PET-OMat-S (machine-learned potential) gives VGaCu4O8 (space group I-4m2) a K_0 of 80 GPa.